[r2SCAN meta-GGA] film of Co3In on ZrO2 (remark: a learned potential made the glass; this method failed a lab check: effective work function on HfO₂): WF_eff = 4.106 eV
[r2SCAN meta-GGA] Al on InGaP2(001): specific interface energy γi = 0.26 J/m²
[r2SCAN+rVV10] Pt2Si(112)/rhombohedral BaTiO3(11-20) stack (remark: this method failed a lab check: work of separation): work of separation (WoS) = 1.23 J/m²
[r2SCAN+rVV10] BaSe3(100)/SrCl2(111) stack: work of separation (WoS) = 0.42 J/m², shortest film–substrate distance = 3.02 angstrom, interface dipole = 0.23 eV
[r2SCAN+rVV10] AuZn(100)/YN(100) stack (remark: this method failed a lab check: work of separation): work of separation (WoS) = 1.90 J/m²
[r2SCAN with HSE06 band edges] Nb on Si(001): barrier height ΦBn = 0.30 eV, barrier height ΦBp = 0.82 eV; vs observed: Nb on Si: Schottky barrier for electrons = 0.6 eV (1e+15 carriers per cm³, n-type, no sputter cleaning before Nb deposition), Schottky barrier for holes = 0.41 eV (p-type Si)
[r2SCAN+rVV10] TiN(001) on TiSi2(001) (C49 structure): interfacial cleavage energy = 1.67 J/m², work of adhesion Wad (at most 2γ_metal) = 1.67 J/m², equilibrium contact angle = 94 °, interfacial spacing d = 1.81 angstrom
[r2SCAN meta-GGA] VPt2 on Ge(110): specific interface energy γi = 0.46 J/m²
[r2SCAN with HSE06 band edges] Y on In2AsP(001) (remark: this method failed a lab check: a barrier's change between two contacts on one III–V crystal; this method failed a lab check: a barrier's change between two nitrides or other such compounds on Si or Ge): barrier height ΦBn = -0.41 eV, barrier height ΦBp = 1.16 eV
[r2SCAN+rVV10] MgCu2(111)/BaF2(111) stack (remark: this method failed a lab check: work of separation): work of separation (WoS) = 0.54 J/m²
[r2SCAN+rVV10 with HSE06 band edges] BeS(110)/BAs(110) junction (remark: this method missed its lab check): conduction band lineup (BeS measured from BAs) = -0.26 eV
[HSE06 with spin–orbit coupling] AlAs0.625Sb0.375/In0.1875Ga0.8125As on AlAs(110): conduction band lineup (In0.1875Ga0.8125As measured from AlAs0.625Sb0.375) = -0.004 eV, valence band lineup (AlAs0.625Sb0.375 measured from In0.1875Ga0.8125As) = 0.026 eV, calculated Eg(AlAs0.625Sb0.375) = 1.025 eV, calculated Eg(In0.1875Ga0.8125As) = 1.048 eV